Computed values

Q: What does evGW@r2SCAN give for Na3AsS4 [I-42m]?
A: The calculated direct gap E_g,dir is 5.524 eV.